monoclinic NaAgUS3 [No. 11]
functional: DFT-r2SCAN
mean Bader charge (Na): 0.87 e
mean Bader charge (Ag): 0.40 e
mean Bader charge (U): 2.09 e
mean Bader charge (S): -1.12 e

C15H15ClF3NO3S [P-1]
functional: r2SCAN+rVV10
mean Bader charge (C): 0.37 e
mean Bader charge (H): 0.09 e
mean Bader charge (O): -1.20 e
mean Bader charge (N): -1.33 e
mean Bader charge (S): 0.32 e
mean Bader charge (Cl): -0.23 e